Simulation summary

formula & system & method & remark & result \\
\hline
amorphous HfO$_2$ surface bearing 6.7 OH groups per nm² & tetrakis(dimethylamido)hafnium adsorbed on a full inhibitor layer of 1-hexyne (bound by BuCCH + OH* → C6H9* + H2O; 5.0 per nm²), 1.19 nm² surface unit cell & transition-state theory on rev-vdW-DF2//r²SCAN+rVV10 & not checked against measurements; one patch of a glass that a learned potential made; with estimated vibrations & decadic logarithm of the molecular desorption rate constant in s⁻¹ at 150 °C 12.2 \\
clean TiN(100) surface & Mo(CO)6 adsorbed on a full inhibitor layer of butanethiol (bound by BuSH → C4H9S* + ½ H2; 5.6 per nm²), less one molecule per cell,, 1.78 nm² surface unit cell & transition-state theory on optB88-vdW//r²SCAN+rVV10 & not checked against measurements; the reference layer relaxed to a lower form; with estimated vibrations & decadic logarithm of the molecular desorption rate constant in s⁻¹ at 150 °C 11.1; decadic logarithm of the molecular desorption rate constant in s⁻¹ at 250 °C 12.1; decadic logarithm of the molecular desorption rate constant in s⁻¹ at 350 °C 12.8 \\
bare Cu(111) & tricarbonyl(trimethylenemethane)ruthenium adsorbed on a full inhibitor layer of acetylacetone (enol) (bound by Hacac → C5H7O2* + ½ H2; 2.7 per nm²), less one molecule per cell,, 1.48 nm² cell & transition-state theory on rev-vdW-DF2//r²SCAN+rVV10 & not checked against measurements; the inhibitors move aside, over an unknown barrier; with estimated vibrations & decadic logarithm of the molecular desorption rate constant in s⁻¹ at 150 °C 12.4 \\